At the DFT (r2SCAN) level, rhombohedral CaAl₂O₇B₂ (R-3c) shows a r2SCAN electronic dielectric constant of 2.40.